Simulation summary

Q: What does r²SCAN on HSE06 geometries give for a defect pair of a substitutional C impurity at the O site and a substitutional Mg impurity at the Zr site (C_O–Mg_Zr) in monoclinic O2Zr (charge -1, spin 1/2, on the O site with 3 Zr at a mean 2.09 Å, about C1 symmetry, nucleus: O with 4 Zr at 2.05 to 2.28 Å, 2.59 Å from the atom with the most spin) (remark: this charge is never the stable one; in a test radical the isotropic part was over 25% off the all-electron value)?
A: The ¹⁷O isotropic hyperfine coupling constant is -14.2 MHz and the ¹⁷O anisotropic HFCC A_aniso (A∥ = A_iso + 2A_aniso) is -3.32 MHz.

Task: estimate the DD-PBE0 on HSE06 geometries result for a defect pair of a substitutional Si impurity at the Hf site and a substitutional Si impurity at the Hf site (Si_Hf–Si_Hf) in m-HfO2 (charge +1, spin 1/2, about C1 symmetry, nucleus: O with 3 Hf at 2.07 to 2.17 Å and 1 O at 2.13 Å, 2.13 Å from the atom with the most spin).
Answer: ¹⁷O isotropic hyperfine coupling constant -71.9 MHz, ¹⁷O anisotropic HFCC A_aniso (A∥ = A_iso + 2A_aniso) -72.8 MHz, quadrupolar coupling constant χ of oxygen-17 -6.12 MHz and N↑ − N↓ in the atom's Voronoi cell 0.444 electrons

Task: estimate the PBEsol on HSE06 geometries result for a substitutional Zn impurity at the Y site (Zn_Y) in cubic O3Y2 (charge +1, spin 1, on the Y site with 6 O at a mean 2.28 Å, about C2 symmetry, nucleus: O with 1 Zn at 2.17 Å and 3 Y at 2.32 to 2.38 Å, 2.94 Å from the atom with the most spin, mean of 2 alike) (remark: a lower, rearranged state exists).
Answer: ¹⁷O isotropic hyperfine coupling constant -3.57 MHz, ¹⁷O anisotropic HFCC A_aniso (A∥ = A_iso + 2A_aniso) 5.08 MHz, quadrupolar coupling constant χ of oxygen-17 -3.30 MHz and N↑ − N↓ in the atom's Voronoi cell 0.134 electrons

Q: What does PBEsol on HSE06 geometries give for a substitutional Ni impurity at the Ti site (Ni_Ti) in rutile (O2Ti) (charge +2, spin 1, about Cs symmetry, nucleus: O with 1 Ni at 1.86 Å and 2 Ti at 2.20 to 2.22 Å, with the most spin, mean of 2 alike) (remark: a lower, rearranged state exists; the ground state is unsure; not a gapped ground state in this method)?
A: The ¹⁷O isotropic hyperfine coupling constant is -10.8 MHz, the ¹⁷O anisotropic HFCC A_aniso (A∥ = A_iso + 2A_aniso) is -41.3 MHz, the quadrupolar coupling constant χ of oxygen-17 is -4.17 MHz and the N↑ − N↓ in the atom's Voronoi cell is 0.578 electrons.

Task: estimate the DD-PBE0 on HSE06 geometries result for a substitutional Pd impurity at the Al site (Pd_Al) in α-Al2O3 (charge -1, spin 1, about C3 symmetry, nucleus: O with 4 Al at 1.85 to 1.99 Å, 4.77 Å from the atom with the most spin, mean of 3 alike).
Answer: ¹⁷O isotropic hyperfine coupling constant -1.18 MHz, ¹⁷O anisotropic HFCC A_aniso (A∥ = A_iso + 2A_aniso) -0.43 MHz, quadrupolar coupling constant χ of oxygen-17 2.80 MHz and N↑ − N↓ in the atom's Voronoi cell 0.004 electrons

Q: What does HSE06 hybrid DFT give for a substitutional Rh impurity at the Hf site (Rh_Hf) in ordered Hf0.5Zr0.5O2 (space group Pc, monoclinic) (polar orthorhombic phase, Hf and Zr in alternate (001) planes, charge +1, spin 1, about C1 symmetry, nucleus: O with 1 Rh at 1.96 Å and 2 Zr at 2.06 to 2.21 Å, 1.96 Å from the atom with the most spin)?
A: The ¹⁷O isotropic hyperfine coupling constant is -6.20 MHz, the ¹⁷O anisotropic HFCC A_aniso (A∥ = A_iso + 2A_aniso) is -4.86 MHz, the quadrupolar coupling constant χ of oxygen-17 is -7.52 MHz, the ηQ is 0.50, the N↑ − N↓ in the atom's Voronoi cell is 0.041 electrons and the local s-channel spin population (PAW-sphere projection) is 0.002 electrons.

Task: estimate the r²SCAN on HSE06 geometries result for Si on Hf's site next to Si on Hf's site in HfSiO4 (space group I41/amd) (charge -1, spin 1/2, about C1 symmetry, nucleus: O with 2 Si at 1.66 to 1.68 Å and 1 Hf at 2.51 Å, 2.9 Å from the atom with the most spin) (remark: this charge is never the stable one; in a test radical the isotropic part was over 25% off the all-electron value).
Answer: ¹⁷O isotropic hyperfine coupling constant -48.1 MHz and ¹⁷O anisotropic HFCC A_aniso (A∥ = A_iso + 2A_aniso) -5.51 MHz

Q: What does r²SCAN on HSE06 geometries give for a defect pair of a substitutional Ag impurity at the Zn site and a substitutional Na impurity at the Zn site (Ag_Zn–Na_Zn) in B4 OZn (charge 0, spin 1, about Cs symmetry, nucleus: O with 3 Zn at 1.99 to 2.02 Å and 1 Ag at 2.10 Å, 2.1 Å from the atom with the most spin, mean of 2 alike) (remark: in a test radical the isotropic part was over 25% off the all-electron value)?
A: The ¹⁷O isotropic hyperfine coupling constant is -25.8 MHz and the ¹⁷O anisotropic HFCC A_aniso (A∥ = A_iso + 2A_aniso) is -19.4 MHz.

Task: estimate the DD-PBE0 on HSE06 geometries result for a defect pair of a substitutional Ga impurity at the Ge site and a substitutional Si impurity at the Ge site (Ga_Ge–Si_Ge) in rutile GeO2 (space group P42/mnm, tetragonal) (charge +1, spin 1, about Cs symmetry, nucleus: O with 2 Ge at 1.86 to 1.87 Å and 1 Ga at 1.93 Å, 2.7 Å from the atom with the most spin, mean of 2 alike).
Answer: ¹⁷O isotropic hyperfine coupling constant -1.43 MHz, ¹⁷O anisotropic HFCC A_aniso (A∥ = A_iso + 2A_aniso) -2.26 MHz, quadrupolar coupling constant χ of oxygen-17 7.23 MHz and N↑ − N↓ in the atom's Voronoi cell 0.028 electrons

Q: What does DD-PBE0 on HSE06 geometries give for Fe on Ga's site next to Zn on Ga's site in β-Ga2O3 (space group C2/m) (charge -1, spin 5/2, on the Ga site with 4 O at a mean 1.84 Å and the Ga site with 6 O at a mean 2.00 Å, about C1 symmetry, nucleus: O with 2 Ga at 1.83 Å and 1 Fe at 1.97 Å, 1.97 Å from the atom with the most spin)?
A: The ¹⁷O isotropic hyperfine coupling constant is -15.7 MHz, the ¹⁷O anisotropic HFCC A_aniso (A∥ = A_iso + 2A_aniso) is -1.97 MHz, the quadrupolar coupling constant χ of oxygen-17 is 5.98 MHz and the N↑ − N↓ in the atom's Voronoi cell is 0.098 electrons.

Q: What does HSE06 hybrid DFT give for a substitutional Ir impurity at the Ti site (Ir_Ti) in tetragonal O3SrTi (space group I4/mcm, tetragonal) (charge 0, spin 1/2, about C1 symmetry, nucleus: O with 1 Ir at 1.96 Å, 1 Ti at 1.99 Å and 2 Sr at 2.67 Å, 1.96 Å from the atom with the most spin) (remark: some of the distortion may be the host's own)?
A: The ¹⁷O isotropic hyperfine coupling constant is -5.63 MHz, the ¹⁷O anisotropic HFCC A_aniso (A∥ = A_iso + 2A_aniso) is -13.7 MHz, the quadrupolar coupling constant χ of oxygen-17 is -5.21 MHz, the ηQ is 0.46, the N↑ − N↓ in the atom's Voronoi cell is 0.083 electrons and the local s-channel spin population (PAW-sphere projection) is 0.001 electrons.